crystal & system & functional & remark & Ru 3d5/2 core-level binding energy (CLBE, Fermi-level reference, aligned to one measured peak) [eV] & ΔBE(Ru 3d5/2) vs. the substrate peak [eV] \\
\hline
clean Ru(0001) & surface Ru atom (bonded to H and 9 Ru; level with the adsorbate-free surface's top heavy atom; one of 4 alike) beside intact adsorbed Hf(NEt2)4, adsorbate coverage of 0.63 per nm² & PBEsol ΔSCF on r2SCAN+rVV10 geometries & its lab check passed, but had no case like this & 279.70 & -0.29 \\